Task: estimate the MACE-MPA-0 (machine-learned potential) result for the point defect Zr$_{Ti}$ in TiRhCo$_{4}$ in F$\bar{4}$3m (1 in every 4 substituted).
Answer: substitution energy -0.23 eV

Task: estimate the DFT-r2SCAN result for Ni$_{4}$ZnAl$_{3}$ in P4/mmm.
Answer: density of states within about 0.2 eV of the Fermi level 0.432 states/eV per atom

Task: estimate the DFT-PBEsol result for the point defect Lu$_{Ag}$ in AgBC$_{4}$N$_{4}$ in P$\bar{4}$3m (1 in every 4 substituted).
Answer: theoretical widest gap near the Fermi level 3.111 eV and theoretical gap between filled and empty levels 0.357 eV

Task: estimate the PBEsol+DMFT result for a (001)-cut slab of TaRh (film thickness ca. 11 Å, {0001} surface in the underlying hexagonal setting).
Answer: largest lasting moment of a d shell in the paramagnet 0.058 μB, largest instantaneous moment of a d shell 1.262 μB and mass enhancement of the quasiparticles 1.035